{"formula": "MgCd5S3Se3", "sg": "P3m1", "xc": "MACE-MPA-0 (machine-learned potential)", "lowest optical phonon at the zone centre (negative if imaginary) [cm⁻¹]": 22.25}
{"formula": "NbNi9Ga2", "sg": "P4/mmm", "case": "+1% biaxial strain in the (001) plane", "xc": "WC", "remark": "doubtful: the average over energy may be far from the value at the Fermi level itself, and can even change the other way", "density of states within about 0.4 eV of the Fermi level [states/eV per atom]": 0.544}
{"formula": "lead metastannate (PbSnO3)", "sg": "P4mm", "xc": "DFT-r2SCAN", "density [g/cm³]": 9.049, "mean distance to the nearest neighbour [Å]": 2.139, "lattice constant a [Å]": 4.081, "mean distance from the Sn site to its 5 nearest neighbours [Å]": 2.043, "measured": "PbSnO3 (phase not stated): density = 8.1 g/cm³"}
{"formula": "Sb2Se3", "sg": "Pnma", "case": "-4.5% uniaxial strain along [001], other dimensions held", "xc": "PBE+D3(BJ)", "hole mass (harmonic mean over directions) [m_e]": 0.333, "energy relative to the unstrained cell [meV/atom]": 11.68, "uniaxial stress, positive in tension [GPa]": -3.262}
{"formula": "MoHfN", "sg": "Pm", "xc": "PET-OMat-S (machine-learned potential)", "shear modulus (Hill average) [GPa]": 115.4, "Young's modulus (Hill average) [GPa]": 295.4, "Poisson's ratio (Hill average)": 0.280, "longitudinal speed of sound in a polycrystal [km/s]": 5.679, "transverse speed of sound in a polycrystal [km/s]": 3.142, "elastic Debye temperature [K]": 436.0}
{"formula": "CdZn9", "sg": "Amm2", "case": "-0.75% biaxial strain in the (001) plane", "xc": "DFT-r2SCAN", "mean in-plane stress, positive in tension [GPa]": -0.630}
{"formula": "Hg3SeTe2", "sg": "Imm2", "xc": "SevenNet-0 (machine-learned potential)", "volume [Å³/atom]": 35.0}
{"formula": "Ge2Ga2S5", "sg": "P-3m1", "xc": "rev-vdW-DF2", "density of states within about 0.2 eV of the Fermi level [states/eV per atom]": 0.098}
{"formula": "Sn3C2Ge", "sg": "P3m1", "xc": "PET-OMat-S (machine-learned potential)", "volume [Å³/atom]": 20.5}
{"formula": "W2V", "sg": "Fmmm", "case": "ε_biax = +0.8% in the (001) plane", "xc": "MACE-MPA-0 (machine-learned potential)", "energy relative to the unstrained cell [meV/atom]": 2.987, "mean in-plane stress, positive in tension [GPa]": 3.832}
{"formula": "GaIn2Sb3", "sg": "C222", "xc": "DFT-PBE", "energy relative to the I-4m2 order [meV/atom]": -2.569}
{"formula": "BaHfGe2Cl", "sg": "Cc", "case": "-1.2% uniaxial strain along [100]", "xc": "DFT-r2SCAN", "longest distance from Cl to its first shell of neighbours [Å]": 2.627, "mean transverse strain [%]": 0.274}